According to DFT (r2SCAN), Ti2CrPd (Fm-3m) has a shear modulus of 63 GPa and an elastic modulus of 169 GPa.
At the the RPA on formation and cohesion (on r2SCAN's orbitals) level, BPSi2 (I-42d) shows a compound formation energy from RPA total energies of -0.22 eV/atom and an E_coh (RPA) of 4.68 eV/atom.
According to DFT (r2SCAN), the (100) surface of CoAlF5 (Immm) has a surface energy per unit area of 0.7 J/m².
At the AFQMC on the volume (with the RPA's size correction) level, BaMg2O3 (Immm) shows an AFQMC bulk modulus of 111.5 GPa, an AFQMC atomic volume of 13.26 Å³ per atom and an AFQMC volume correction of 0.3 %.
At the spin-polarised G0W0 from r2SCAN (with PBEsol+U's spin-orbit coupling added) level, CaO2V (R-3m) (start: r²SCAN) shows a spin–orbit-corrected G₀W₀(r²SCAN) bandgap of 2.87 eV, an energy separation between spin-up and spin-down conduction band minima from single-shot GW on r2SCAN with SOC of 0.00 eV and a spin-orbit-corrected offset of the lowest empty d level above E_C in single-shot GW starting from r2SCAN of 0.06 eV.
At the DFT (r2SCAN) level, O4SnTi (Cmmm) shows a volume per atom of 11 Å³ per atom.
According to DFT (r2SCAN), GaNiTa4 (P4/nbm) has a magnetic moment of 0.0 μB per atom.
According to DFT (r2SCAN), CsLiMgS2 (I-4m2) has a bulk modulus B of 29 GPa.
At the rev-vdW-DF2 level, AsGaS3 (Cmc2_1) shows a magnetic moment of 0.0 μB per atom.
At the DFT (r2SCAN) level, the (107) facet of ThSi2-type Si2Y shows a surface energy per unit area of 0.6 J/m².
According to DFT (r2SCAN), Mg2AgCd8 (P4/mmm) has a formation enthalpy of 0.0 eV/atom.
At the the RPA on the bulk modulus (on r2SCAN's orbitals) level, B2RuY (Pnma) shows a B_0 (RPA) of 197 GPa.
At the DFT (r2SCAN) level, the (0001) facet of MnSe6Ti3 (R-3) shows a surface energy per unit area of 0.4 J/m².
According to r2SCAN+U, Ba3CrO6 (Cmc21) has a magnetic moment of 0.0 μB per atom.
According to r2SCAN+rVV10, GeInTe3 (R-3) has a shear modulus of 15 GPa and an elastic modulus of 38 GPa.
At the hybrid DFT (HSE06) level, Mn2O5Sr2 (Pbam) shows a magnetic moment of 0.0 μB per atom.